First-principles data

formula, symmetry, case, functional, remark, result
reaction Al(CH3)ClF* → Al(CH3)F* + Cl* on D023-ZrAl3(110), -, -, non-spin-polarized r2SCAN+rVV10//rev-vdW-DF2, the same calculation in rev-vdW-DF2 missed its lab check; these minima needn't be the lowest, "Ea,fwd (from the adjacent pre-TS minimum) 0.172 eV; reverse activation barrier from the local minimum immediately after the transition state 0.150 eV"
4H-silicon carbide, P6₃mc, "substitutional As impurity at the Si site neighboring a substitutional vanadium impurity at the Si site, minimum-energy configuration at every charge state", r²SCAN, the pair may not be bound; not checked against measurements, "trace of the relaxation volume tensor for q = +2, EF at the VBM 4.6 Å³; relaxation volume in charge state +2 with the Fermi level at the conduction band minimum 5.3 Å³; dΔE_f/dε for (001) in-plane biaxial strain (positive in tension), q = +2, εF = 0 at the VBM -208 meV/%; strain derivative of the defect formation energy for uniaxial stress along [100] (tensile strain positive), charge state +2, EF at the VBM, minimum over defect orientations -84 meV/%; max ∂E_form/∂ε for [100] uniaxial stress, tension positive, maximum taken over orientations, charge state q = +2, εF = VBM -83 meV/%"
"SiO₂(101) (α-cristobalite, 4.9 single silanols/nm²)", -, "band of the bend of OH bonded to Si (mixed with the C-C stretch of CH3 bonded to C; the lower in wavenumber of 2 such; 2 modes per cell) at the reacting site after the step O-SiMe3* + SiH2(NEt2)2 → O-SiH2(NEt2)* + SiMe3(NEt2) (earlier: SiMe3(NMe2) binds at O-H and loses NMe2 as HNMe2), supercell cross-section 1.6 nm²", GGA-PBEsol, not checked against measurements; the product may have lower forms, "infrared intensity I⊥ (per cell, field perpendicular to the surface plane) 17 km/mol"
gaseous Sn(OH)(acac), -, name: (acetylacetonato)(hydroxo)tin, binary-encounter-Bethe (BEB) theory on G0W0 levels//ωB97X-D3(BJ), not checked against measurements, electron-impact TICS at 10 eV 0.217 Å²; electron-impact TICS at 12 eV 1.13 Å²; electron-impact TICS at 15 eV 3.08 Å²; electron-impact TICS at 20 eV 7.56 Å²; electron-impact TICS at 30 eV 14.2 Å²; electron-impact TICS at 50 eV 19.9 Å²
bare Pd(111) surface, -, "ordered monolayer of the phosphonic acid C18H39O3P (R-PO(OH)2 → RPO3H* + ½ H2, R = octadecyl), molecules packed at 3.81 per nm², 1 to a cell", rev-vdW-DF2, this kind of calculation missed its lab check; r2SCAN+rVV10's magnetism here may be an artefact; such changes were mostly too negative, work function change upon coating -1.21 eV
"HF-covered rutile GeO₂(110) (3.7 HF/nm², initially bare)", -, 1.07 nm^2 surface supercell, r2SCAN+rVV10, sensitive to the slab's thickness, number of back bonds broken in the simulation cell 0
the gas-phase insertion SiH3N(CH3)2 + GeH2 → CH3N(CH3)SiH2GeH3, -, -, CCSD(T)//ωB97X-D3(BJ), "the same calculation in ωB97M-V missed its lab check on activation energies; part of the path wasn't followed, so the barrier may be higher; its basis overbinds saddles with such heavy atoms, so the barrier is probably too low", enthalpy of the singlet transition state relative to the separated reactants at 298 K -54.3 kJ mol⁻¹
HI on (111)-oriented rhodium with a preadsorbed MeCp density of 1.9 × 10¹⁴ cm⁻², -, cell cross-section 1.57 nm^2, r2SCAN+rVV10//rev-vdW-DF2, "the same calculation in rev-vdW-DF2 missed its lab check on clean surfaces; a bond is so stretched that an adsorbate may be little more than its pieces; includes a transfer of charge that depends on the cell, and is probably overstated; an adsorbed state may be short-lived; the slab's lower magnetic state isn't used; the clean surface's cell may differ in width", "change in adsorbate binding energy from the clean surface (positive = weakened, negative = strengthened) 0.03 eV"
hydroxylated (110) face of rutile SnO₂ with 4.7 terminal OH and 4.7 bridging OH per nm², -, "reaction O-Sn(iPr)(NMe2)2* + H2O → O-Sn(iPr)(NMe2)(OH)* + HNMe2 (co-reactant's ligand exchange; following O-H* + Sn(iPr)(NMe2)3 → O-Sn(iPr)(NMe2)2* + HNMe2; the grafted Sn is bonded to one O of the surface), periodic surface cell, 1.29 nm²", transition-state theory on r2SCAN+rVV10, this method missed its lab check on barriers; a lower path may exist; sensitive to the slab's thickness, "log10(rate/s⁻¹) per free site from the gas at 1 Torr, 300 °C 4.8; log10(rate/s⁻¹) per free site from the gas at 1 Torr, 400 °C 4.4; log10[k(100 °C)/s⁻¹], starting from the adsorbed state 8.2; log10[k(200 °C)/s⁻¹], starting from the adsorbed state 9.1; log10[k(300 °C)/s⁻¹], starting from the adsorbed state 9.6; log10[k(400 °C)/s⁻¹], starting from the adsorbed state 10.0"
"amorphous multicomponent oxide with In, Ga and Zn cations in a mole ratio of 1:4:1", -, "H atom (of a hydroxyl; nearest O at 0.973 and 1.98 Å; its O has Zn at 1.91 Å (which has 4 O), In at 2.18 Å (6 O)) at interstitial H (charge +1; as a hydroxyl; nearest metals Zn at 2.4 Å, Ga at 2.6 Å, In at 2.7 Å, Ga at 2.9 Å and Ga at 3.3 Å)", HSE06 on r2SCAN geometries, "such values missed their lab check, which had only other elements; a learned potential made the glass", ²H quadrupole coupling constant C_Q 0.273 MHz; asymmetry ηQ of the quadrupole coupling tensor 0.04
hexagonal La2O3, P-3m1, "Ni on La's site, net spin 2 μB at charge -1 and 1 μB at charge -2, in a metastable form at charge -2", r2SCAN + one-dimensional multiphonon theory with HSE06 coupling, "it has rearranged away from the named sites; one vibration describes it poorly; the carrier changes its orbital on the way; the host also self-traps holes; other routes probably dominate; such values missed their lab check badly, and real capture can be far faster", "hole capture cross-section σp at room temperature via direct multiphonon emission, defect charge q = -2 before capture 1.9e-22 cm²"
"ClF3 adsorbed on hydroxylated monoclinic HfO2(001), with 7.6 bridging OH per nm²", -, "coverage 0.95 per nm², reacted: split into F2Cl (on Hf and O) and F (on Hf), 1 Cl-F bond opened", RPBE-D3//r2SCAN+rVV10, not checked against measurements; other products may be lower, reactive adsorption energy from the gas (negative if exothermic) -1.78 eV
interstitial Mn in a-SiN:H with 20 at.% H, -, "net charge 0, mean of the cells", r²SCAN, the glass is a bond-switching model; the guest binds to a flaw of the glass in some cells, Bader atomic charge of Mn at the migration starting point 1.33 e; M_tot at the migration IS 5 μ_B; first-neighbor distance of Mn at the starting point of the migration path 1.86 Å; distortion energy of the amorphous matrix in the initial state of migration 4.84 eV
short-circuited Ir(111)/Hf₀.₅Zr₀.₅O₂(111)/Ir(111) capacitor with the film in the ferroelectric Pca2_1 phase, -, "6 cation planes thick, ordered alloy, fcc Ir strained to fit the film, abrupt single-domain model, polarization counted from cubic fluorite, with 1/2 O added and 1/2 H added for each outermost cation at its top interface, polarized away from the top interface", r2SCAN+rVV10, the same calculation in HSE06 missed its lab check, electron SBH at the interface on the tail side of the polarization vector 2.59 eV; conduction-band offset from the electrode Fermi level (P toward the interface) 2.33 eV; hole injection barrier at the electrode from which the polarization points away 2.01 eV; Schottky barrier for holes ΦBp (P toward the contact) 2.26 eV
"reaction of H₂PO₄⁻ with Si(OH)₂-O in the Si(OH)₂O(SiH₂O)₃ ring (cluster model of SiO₂) in aqueous solution, breaking the Si-O bond", -, "associative pathway, 3 additional explicit waters, etchant concentration 1 mol/L", ωB97M-V/SMD//B3LYP-D4, this method missed its lab check, "E_elec(RC) rel. to isolated reactants -56.3 kJ mol⁻¹; electronic energy of TS1 (Si–O bond formation) relative to the isolated reactants -33.4 kJ mol⁻¹; relative electronic energy of the first intermediate (adduct, separated reactants = 0) -37.8 kJ mol⁻¹; electronic energy change from the isolated reactants to transition state 2 (hydrogen transfer) 2.2 kJ mol⁻¹; Eel(INT2, adduct) − Eel(separated reactants) -7.4 kJ mol⁻¹; electronic energy of TS3 (Si-O bond cleavage) relative to the separated reactants -2.7 kJ mol⁻¹"
alpha-alumina, -, "substitutional Mg impurity at the Al site neighboring a substitutional Si impurity at the Al site, charge +1, spin 1/2, about C1 symmetry, nucleus: Al with 6 O at 1.83 to 2.05 Å, 2.05 Å from the atom with the most spin", HSE, the isotropic part lacks core polarization, ²⁷Al Fermi contact coupling A_iso -9.24 MHz; axial part b of the aluminum-27 hyperfine interaction (A∥ = A_iso + 2b) 0.85 MHz